Computed values

Within r2SCAN, a (100) slab of ScY4Sb5 (I4/m) (4.8 Å slab) is found to have an ionization potential (IP) of 4.4 eV.
Zr2Hf2SiC2 (Cmcm) was studied in r²SCAN+SOC (remark: doubtful: it includes the strain energy of another functional's geometry), where its formation enthalpy equals -0.9 eV atom⁻¹.
The (100) surface of BaAg2Ge2 (I4/mmm) (6.8 Å film) was studied in r2SCAN, where its γ_surf equals 0.8 J m⁻².
Within r2SCAN, Sn4Ge6SiC (Cm) is found to have a mean separation ⟨d⟩ between carbon and its 4 closest neighbors of 2.085 Å and a mean separation ⟨d⟩ between silicon and its 4 closest neighbors of 2.446 Å.